Calculated properties

Q: What does r2SCAN+rVV10 give for melt-quenched amorphous CH (atomic ratio C:H = 51:49, mass density 1.513 g cm⁻³) (remark: a learned potential made the glass; this method failed its lab check; its conductivities tend to be low)?
A: The thermal conductivity at 100 K from Allen-Feldman theory is 0.319 W/(m·K), the thermal conductivity at 150 K from Allen-Feldman theory is 0.448 W/(m·K), the thermal conductivity at 200 K from Allen-Feldman theory is 0.549 W/(m·K), the thermal conductivity at 250 K from Allen-Feldman theory is 0.629 W/(m·K), the thermal conductivity at 400 K from Allen-Feldman theory is 0.791 W/(m·K) and the thermal conductivity at 500 K from Allen-Feldman theory is 0.857 W/(m·K).

Q: What does r2SCAN+rVV10 give for amorphous Hf65Ti35 oxide (remark: a learned potential made the glass; this method failed its lab check; its conductivities tend to be low)?
A: The thermal conductivity at 600 K from Allen-Feldman theory is 1.08 W/(m·K).